First-principles data

In-Zn-O in the amorphous phase (In:Zn at. ratio 5:1), In atom (bonded to 5 O at 2.04 to 2.32 Å), pristine, quenched model 2 / DFT-r2SCAN (remark: such values missed their lab check, which had only other elements; a learned potential made the glass) / indium-115 quadrupolar coupling C_Q 161 MHz / electric field gradient asymmetry parameter 0.43
α-cristobalite SiO2(101) with 2.4 OSiMe3 and 2.4 OH per nm², C atom (in a molecule with no bond to the surface; bonded to H and 2 O) of intact adsorbed HCOOH, coverage 0.61 per nm² / r2SCAN ΔSCF on r2SCAN+rVV10 geometries (remark: not checked against measurements; one of several forms of this termination; at best metastable, as a reacted form is lower; less sure, as electrons probably drifted into a level that the hole pulls down) / C 1s binding energy shift vs. gaseous HCOOH (reference C bonded to H and 2 O) -1.35 eV / final-state (screening) part of the C 1s shift (relative to C bonded to H and 2 O in gaseous HCOOH) -1.33 eV
gas-phase ion-pair formation e⁻ + As(OMe)2 → As(OMe)⁻ + OCH3⁺ (rearranged) + e⁻ / ωB97M-V//ωB97X-D3(BJ) (remark: not checked against measurements) / reaction threshold energy from thermochemistry at 0 K 9.29 eV
freestanding Hf$_{0.5}$Zr$_{0.5}$O$_{2}$ membrane with (110) faces and 8 cation layers, derived from the polar oIII polymorph (Pca2_1), polarization along the c axis, alternating Hf/Zr layers, coverage of 1 NH$_{3}$ per 37 Å² on each surface / r2SCAN+rVV10 (remark: not checked against measurements; sensitive to the arrangement of H) / absolute vacuum-level difference between the two surfaces 0.00 eV / change in ionization potential relative to the bare film (from the bulk VBM, averaged over both surfaces) 0.04 eV
amorphous multicomponent oxide with In, Ga and Zn cations in a mole ratio of 2:2:1, O atom (bonded to 2 In and 1 Zn at 1.89 to 2.12 Å), pristine, quenched model 3 / LAK on r2SCAN geometries (remark: such values missed their lab check; a learned potential made the glass) / ¹⁷O quadrupolar coupling constant C_Q 4.70 MHz
a 6-atom Al cluster on monolayer WSe2, lowest form found, unreacted with the surface / rev-vdW-DF2 (remark: the same calculation in r2SCAN+rVV10 missed its lab check) / cluster binding energy per atom vs. separated adatoms on the surface (positive = bound) 1.08 eV / ΔE for detaching one adatom to infinite separation on the surface 1.93 eV / E/atom above the bulk metal 1.20 eV / E$_{b}$/n relative to isolated gas-phase atoms (positive = bound) 2.15 eV / energy to split into supported clusters of 4 and 2 atoms 2.45 eV / energy to split into supported clusters of 3 and 3 atoms 3.15 eV
a-Al$_{2}$O$_{3}$ slab with 7.2 surface OH per nm², reaction [C2H5O]* + Mo(NtBu)2(NMe2)2 → NMe2* + [C2H5O]Mo(NtBu)2(NMe2) (Mo(NtBu)2(NMe2)2 = bis(tert-butylimido)bis(dimethylamido)molybdenum) at a full inhibitor layer of ethanol (bound by EtOH + OH* → C2H5O* + H2O; 5.4 per nm²), less one molecule per cell,, surface cell area 1.11 nm² / rev-vdW-DF2//r2SCAN+rVV10 (remark: not checked against measurements; in the adsorbed product the ligand only bridges to the surface; one patch of a glass that a learned potential made; the slab has a lower form) / ΔE$_{r}$ for forming the adsorbed products from the non-interacting reactants 0.55 eV
Ta(NMe2)5 adsorbed on 4H-SiC(0001), with one H on each top Si atom, 1.02 intact molecules per nm² / HSE06-D3//r2SCAN+rVV10 (remark: not checked against measurements) / ΔE$_{ads}$ (negative means binding) -0.87 eV
gas-phase dissociation ScHEt2⁻ (rearranged) → ScHEt⁻ + C2H5 / ωB97M-V//ωB97X-D3(BJ) (remark: not checked against measurements; spin-contaminated) / dissociation energy at 0 K 2.57 eV
rutile SnO2 (space group P42/mnm), V on Sn's site, charge +1, no free-carrier scattering, 1e20 defects/cm³, 300 K, relaxation-time approximation / r2SCAN + T-matrix and Boltzmann transport (remark: this method missed its lab check on dopants that give free carriers; the defect's scattering is probably a little low; the change in the bonds probably reaches beyond the atoms calculated) / phonon frequency f_50 at 50% of the accumulated κ$_{ph}$ 2.8 THz / phonon MFP Λ at κ$_{cum}$/κ$_{L}$ = 50% 70 nm
reaction IrO(MeCp)* → IrO* + (MeCp)* on Ir(211) / rev-vdW-DF2 / stretched Ir-C bond length in the TS geometry (bond breaking) 2.41 Å / absolute value of the transition-state imaginary frequency, frozen slab 88 cm^-1 / q$_{Bader}$(ads) at the TS -0.78 e / ZPE difference between transition state and initial state -0.12 eV
CoSi$_{2}$, close-packed step with a triangular microfacet (type B) between (111) terraces, C1 (fluorite) structure, non-reconstructed stepped (553) surface, whole Si-Co-Si sandwich outermost, stoichiometric one-layer steps between 14.1 Å terraces, energetically most favourable edge in PBEsol halfway between the chemical potential limits, edge coordination down to 6 at Co / RPBE on rescaled PBEsol geometries (remark: the same calculation in r2SCAN+rVV10 missed its lab check) / step formation energy E$_{step}$ per unit cell along the step 521 meV / step energy per unit length 136.7 meV/Å